When SH on Se's site in free-standing monolayer 2H-WSe2 is calculated with r²SCAN+rVV10 (remark: a lower bound, as the guest's own compounds aren't counted; not checked against measurements), the formation energy when neutral (W-rich, with S from α-S and H from H2 gas) is 0.16 eV and the formation energy when neutral (Se-rich, with S from α-S and H from H2 gas) is 0.97 eV. We ran rev-vdW-DF2 on Y on W's site in free-standing monolayer 2H-WS2 (remark: a lower bound, as the guest's own compounds aren't counted; not checked against measurements) and found that its zero-charge defect formation energy, tungsten-rich growth conditions, bulk hcp Y as reference phase is 0.85 eV and its zero-charge defect formation energy, sulfur-rich growth conditions, bulk hcp Y as reference phase is -1.64 eV. We ran rev-vdW-DF2 on C on S's site beside a vacancy of S across the layer in free-standing monolayer 2H-MoS2 (remark: a lower bound, as the guest's own compounds aren't counted; not checked against measurements) and found that its neutral-defect formation energy (molybdenum-rich, C from graphite) is 2.76 eV and its neutral-defect formation energy (sulfur-rich, C from graphite) is 5.44 eV.